With PET-OMat-S (machine-learned potential), we obtain for Pb2Hg3SnS6 in P3m1 (remark: without LO-TO splitting) a highest phonon wavenumber at q = 0 (without LO–TO splitting) of 229 cm^-1.
Calculations on Cs2LiNF6 in Fm-3m (at 3 GPa) with DFT-PBEsol (remark: without LO-TO splitting) yield a highest phonon wavenumber at q = 0 (without LO–TO splitting) of 461 cm^-1.
Calculations on CH4As2Te in P21/c with HSE06+D3(BJ) (remark: without LO-TO splitting) yield a highest phonon wavenumber at q = 0 (without LO–TO splitting) of 2212 cm^-1.
Calculations on NbFe4Co in F-43m with DFT-r2SCAN (remark: doubtful; without LO-TO splitting) yield a highest phonon wavenumber at q = 0 (without LO–TO splitting) of 415 cm^-1.
With MACE-MPA-0 (machine-learned potential), we obtain for Zr2MoAg in P4/mmm (remark: without LO-TO splitting) a highest phonon wavenumber at q = 0 (without LO–TO splitting) of 175 cm^-1.
Calculations on C10H2Cl2O2S2 in P21/c with r2SCAN+D3(BJ) (remark: without LO-TO splitting) yield a highest phonon wavenumber at q = 0 (without LO–TO splitting) of 3243 cm^-1.
With DFT-PBEsol, we obtain for InGaAlP3 in P3m1 (remark: without LO-TO splitting) a highest phonon wavenumber at q = 0 (without LO–TO splitting) of 430 cm^-1.
Calculations on Ba2SnBi2 in Ibam with SevenNet-l3i5 (machine-learned potential) (remark: doubtful: it relaxed to a cell whose proportions differ from the given one's by over 8%; without LO-TO splitting) yield a highest phonon wavenumber at q = 0 (without LO–TO splitting) of 98 cm^-1.
Calculations on MoCo2Al in Fm-3m with SevenNet-l3i5 (machine-learned potential) (remark: without LO-TO splitting) yield a highest phonon wavenumber at q = 0 (without LO–TO splitting) of 185 cm^-1.
Calculations on RhPtAgAl in F-43m with DFT-HSE06 (remark: without LO-TO splitting) yield a highest phonon wavenumber at q = 0 (without LO–TO splitting) of 208 cm^-1.
Calculations on LaHI2 in P63/mmc with PET-OMat-S+D3(BJ) (machine-learned potential) (remark: without LO-TO splitting) yield a highest phonon wavenumber at q = 0 (without LO–TO splitting) of 889 cm^-1.
With SevenNet-l3i5 (machine-learned potential), we obtain for MoNb3CrN5 in Imm2 (remark: without LO-TO splitting) a highest phonon wavenumber at q = 0 (without LO–TO splitting) of 567 cm^-1.
With DFT-PBEsol, we obtain for La4Al3Cd in C2/m (remark: without LO-TO splitting) a highest phonon wavenumber at q = 0 (without LO–TO splitting) of 296 cm^-1.
With DFT-PBEsol, we obtain for GePb4C4Sn in I-4 (remark: without LO-TO splitting) a highest phonon wavenumber at q = 0 (without LO–TO splitting) of 546 cm^-1.
Calculations on LiCaH3 in Pm-3m with PET-OMat-S+D3(BJ) (machine-learned potential) (remark: without LO-TO splitting) yield a highest phonon wavenumber at q = 0 (without LO–TO splitting) of 1315 cm^-1.
Calculations on CoNiCu2 in P-6m2 with EAM (force field) (remark: without LO-TO splitting) yield a highest phonon wavenumber at q = 0 (without LO–TO splitting) of 289 cm^-1.
Calculations on ordered Cs0.25Rb0.25K0.5CaP in I4mm with SevenNet-l3i5 (machine-learned potential) (remark: without LO-TO splitting) yield a highest phonon wavenumber at q = 0 (without LO–TO splitting) of 252 cm^-1.
Calculations on Bi4Sb2Se9 in Cm with PET-OMat-S+D3(BJ) (machine-learned potential) (remark: without LO-TO splitting) yield a highest phonon wavenumber at q = 0 (without LO–TO splitting) of 190 cm^-1.
Calculations on Ca2RuCuO6 in R3 with MACE-MPA-0 (machine-learned potential) (remark: without LO-TO splitting) yield a highest phonon wavenumber at q = 0 (without LO–TO splitting) of 594 cm^-1.
Calculations on ZrTa2W8 in C2/m with DFT-PBEsol (remark: without LO-TO splitting) yield a highest phonon wavenumber at q = 0 (without LO–TO splitting) of 253 cm^-1.
Calculations on B2 MgY in Pm-3m with DFT-PBEsol (remark: without LO-TO splitting) yield a highest phonon wavenumber at q = 0 (without LO–TO splitting) of 229 cm^-1.
With DFT-PBEsol, we obtain for KRb3I4 in Cmmm (remark: without LO-TO splitting) a highest phonon wavenumber at q = 0 (without LO–TO splitting) of 102 cm^-1.
With DFT-PBEsol, we obtain for Sc5Au3 in P4/mmm (remark: without LO-TO splitting) a highest phonon wavenumber at q = 0 (without LO–TO splitting) of 231 cm^-1.
With SevenNet-0 (machine-learned potential), we obtain for CuS2F in C2221 (remark: without LO-TO splitting) a highest phonon wavenumber at q = 0 (without LO–TO splitting) of 496 cm^-1.
With DFT-PBEsol, we obtain for Ag7Ge in Fm-3m (remark: without LO-TO splitting) a highest phonon wavenumber at q = 0 (without LO–TO splitting) of 181 cm^-1.
With MACE-MPA-0 (machine-learned potential), we obtain for Fe9Al2In in P-3m1 (remark: without LO-TO splitting) a highest phonon wavenumber at q = 0 (without LO–TO splitting) of 297 cm^-1.
With PET-OMat-S (machine-learned potential), we obtain for a sheet of CrS2 (remark: not the ground state; without LO-TO splitting) a highest phonon wavenumber at q = 0 (without LO–TO splitting) of 333 cm^-1.
With DFT (LDA), we obtain for Ni2CuSn in Fm-3m (remark: without LO-TO splitting) a highest phonon wavenumber at q = 0 (without LO–TO splitting) of 233 cm^-1.
With r2SCAN+D3(BJ), we obtain for C3H6N8O in P21/c (at 4 GPa) (remark: without LO-TO splitting) a highest phonon wavenumber at q = 0 (without LO–TO splitting) of 3477 cm^-1.
Calculations on Ge3SiC in Ima2 with PET-OMAD-S (machine-learned potential) (remark: without LO-TO splitting) yield a highest phonon wavenumber at q = 0 (without LO–TO splitting) of 720 cm^-1.
Calculations on AuCuO in Cmcm with DFT-PBEsol (remark: without LO-TO splitting) yield a highest phonon wavenumber at q = 0 (without LO–TO splitting) of 636 cm^-1.
With DFT-PBEsol, we obtain for La3Al4Ge2 in C2/m (remark: without LO-TO splitting) a highest phonon wavenumber at q = 0 (without LO–TO splitting) of 422 cm^-1.